Calculated properties

BaCuSnO4 (I4mm), at 10 GPa by PBEsol -> volume 12.7 Å³ per atom
Fe6Co5Pd (Pmmm) by PBEsol -> magnetic moment 2.14 μB per atom